Calculated properties

Within RPBE, O interstitial at the coincidence-site-lattice interface between tetragonal WSi2(110) and N-terminated TiN(111) (Γ = 1/0.71 atoms/nm², 4:9 interface supercell, twisted by 0.2°, TiN lattice strained 1.2% and 0.4%) (remark: not checked against measurements; an idealized interface, with no sites tried inside the TiN) is found to have an E_seg at the most stable site, relative to a bulk WSi2 interstitial site (negative = bound) of -3.87 eV.
O_As in zincblende boron arsenide was studied in HSE06 (remark: this method missed its lab check on levels), where its emission FWHM at room temperature for hole capture in charge state -1 equals 0.26 eV.
the gas-phase reaction TiCl4(py) → TiCl4 + pyridine (py: pyridine) was studied in a collision-limit estimate on ωB97M-V//PBE0-D3(BJ) (remark: not checked against measurements; at the collision or kT/h limit), where its log10(k∞,max/s⁻¹) at 400 °C equals 13.1.
Within r²SCAN+rVV10, a vacancy of Se beside a vacancy of Se across the layer in free-standing monolayer 2H-MoSe2 (remark: not checked against measurements) is found to have a ΔH_f (neutral, Δμ_Se = 0, bulk Se reference) of 5.35 eV, an E^f(q = 0) at the Mo-rich limit of 3.31 eV and an E^f(q = 0) at the Se-rich limit of 5.35 eV.
the gas-phase ion-pair formation e⁻ + Sn(allyl)Cl3 → SnCl3⁻ + allyl⁺ + e⁻ was studied in ωB97M-V//ωB97X-D3(BJ) (remark: not checked against measurements), where its reaction threshold energy from thermochemistry at 0 K equals 6.16 eV.
The reaction HfCp(NMe2)3 → C11H22HfN3* + H* (by C-H scission; HfCp(NMe2)3 = (cyclopentadienyl)tris(dimethylamido)hafnium) at a full inhibitor layer of trichloro(propyl)silane (bound by Si(nPr)Cl3 → SiC3H7Cl* + 2 Cl*; 1.3 per nm²) on bare (0001) face of ruthenium (lateral cell area: 1.57 nm²) was studied in r²SCAN+rVV10 (remark: not checked against measurements; the inhibitors move aside, over an unknown barrier), where its energy of the transition state with respect to the separated reactants equals -1.48 eV, its E_a from the adsorbed state equals 1.19 eV, its shift of the transition-state energy by the inhibitor, inhibited less uninhibited surface, each at its best site equals 1.58 eV and its energy of the adsorbed products relative to the separated reactants equals -2.09 eV.
Within transition-state theory on r²SCAN+rVV10, bis(ethylcyclopentadienyl)ruthenium adsorbed on a full inhibitor layer of methanethiol (bound by MeSH → CH3S* + ½ H2; 6.2 per nm²), less one molecule per cell, on bare TiN(100) (1.78 nm² cell) (remark: not checked against measurements; with estimated vibrations) is found to have an Arrhenius activation energy for molecular desorption (250 °C) of 0.56 eV, a log10 of the prefactor of molecular desorption in s⁻¹ at 250 °C of 18.2, a log10 of the rate coefficient for molecular desorption in s⁻¹ at 150 °C of 11.5 and a log10 of the rate coefficient for molecular desorption in s⁻¹ at 250 °C of 12.8.
Within r²SCAN with semicore states, a Zn atom (bonded to 4 O at 1.94 to 2.14 Å) in reduced-density amorphous InGaZnO4 (ρ = 5.53 g cm⁻³) (quenched structure 5, no defects) (remark: such values missed their lab check; a learned potential made the glass) is found to have a QCC C_Q for Zn-67 of -20.4 MHz.
The reaction Si(nBu)(OH)3 → C4H11O3Si* + H* (by O-H scission, opening one of the surface's Si-N bonds; Si(nBu)(OH)3 = butyltrihydroxysilane) on amorphous Si3N4 surface with 4.3 NH2 nm⁻² and 4.3 NH nm⁻² (1.16 nm² periodic slab, gas held at 10 Pa) was studied in transition-state theory on ωB97M-V//r²SCAN+rVV10 (remark: r2SCAN+rVV10 missed its lab check on sticking probabilities; crowded by its periodic images; its edge-sharing tetrahedra may be unusually reactive; one patch of a glass that a learned potential made; the product can fall back, so it assumes a further step that takes 1 s; the slab has a lower form), where its log10(r_net / s⁻¹) per site at 150 °C, competing reactions neglected equals -0.8, its log10(r_net / s⁻¹) per site at 250 °C, competing reactions neglected equals -1.2, its log10(r_net / s⁻¹) per site at 350 °C, competing reactions neglected equals -1.9 and its log10(r_net / s⁻¹) per site at 450 °C, competing reactions neglected equals -3.7.
rock salt Zn0.67Mg0.33O with Sr on 8.33% of the cation sites (stress-free, one quasi-random Zn28Mg16Sr4O48 cell) was studied in r²SCAN+rVV10 (remark: this method missed its lab check), where its energy difference from the wurtzite phase, E − E_wurtzite equals 36.7 meV per formula unit.
the post-reactive complex for Pt(CH2CHCH2)2 + SiH4 → Pt(CH2CHCH2)(SiH3) + CH3CHCH2 (silylation, gas phase) (spin-zero state) was studied in ωB97X-D3(BJ), where its separation of the hydrogen and carbon atoms between which the reaction forms a bond equals 1.10 Å and its Mayer bond index of the H-C bond that the reaction creates equals 0.96.
The reaction O-H* + Ru(EtCp)(NC4H4) → O-Ru(EtCp)* + pyrrole (Ru(EtCp)(NC4H4) = (ethylcyclopentadienyl)(pyrrolyl)ruthenium) on SiOCH model surface of methylated a-SiO2 (2.8 Si-CH3/nm², 1.4 OH/nm²) (lateral cell area: 1.45 nm²) was studied in optB88-vdW//r²SCAN+rVV10 (remark: not checked against measurements; one patch of a glass that a learned potential made; the slab may have a lower form), where its energy of the adsorbed products relative to the separated reactants equals -0.57 eV, its ΔE, separated reactants → separated products equals 0.75 eV and its reaction energy for desorption of the gaseous product equals 1.32 eV.
thermal ALD of IrSi on Si-terminated IrSi(011) (axes b < a < c) from Ir(EtCp)(cod), then SiHCl3, then H2 (doses: 10 Pa for 2 s then 100 Pa for 10 s then 100 Pa for 10 s, with 5 s purges, cod: 1,5-cyclooctadiene) was studied in a mean-field microkinetic model on optB88-vdW//rev-vdW-DF2 (worse than guessing on published processes) (remark: this model missed its lab check; growth from the precursor alone may be false; the model has no sink for the precursor's carbon, so any that stays limits growth; some by-products' volatility is assumed; no growth of IrSi, with solid C favoured; that may be false, as this functional puts deposition too far uphill), where its net per-cycle Ir growth at 400 °C equals 0.015 atoms/nm² and its net per-cycle Si growth at 400 °C equals 0.015 atoms/nm².
Ir(C2H5)(CO)3* on Ir(111) was studied in r²SCAN+rVV10//rev-vdW-DF2 (remark: the same calculation in rev-vdW-DF2 missed its lab check; a ligand is bound by another atom than usual; some starts fell apart, so it may be short-lived), where its E_f (vs. Ir(s), CH4(g), H2O(g), H2(g)) equals 4.90 eV.
Within HSE06, substitutional Pb on the S site in freestanding 2H-MoS2 monolayer (remark: such values missed their lab check) is found to have an E(0/1-) - E_VBM of 1.74 eV, an E_CBM - E(0/1-) of 0.48 eV, a (0/-1) charge transition level relative to the vacuum level of -4.63 eV, an E(1-/2-) - E_VBM of 2.67 eV, an E_CBM - E(1-/2-) of -0.45 eV and a (-1/-2) charge transition level relative to the vacuum level of -3.71 eV.
The etch step (*Ge)2(*SiH)SiH + H2O2(g) → (*Ge)(*SiH)SiH(OH) + *Ge(OH) (H2O2 breaking the Si-Ge back bond; Ge in place of two of the site's Si neighbours) on Si(100)-(2×1) passivated with one H per dimer atom (two per dimer) (lateral cell area of 1.18 nm²) was studied in rev-vdW-DF2//r²SCAN+rVV10 (remark: r2SCAN+rVV10 missed its lab check on barriers; a lower path may exist; a structure isn't fully relaxed), where its intrinsic activation energy (relative to the adsorbed reactant) equals 0.76 eV, its E_TS − E_separated reactants equals 0.50 eV, its E_b,rev equals 3.76 eV and its effective barrier, defined as the largest rise from any state to a later state equals 0.76 eV.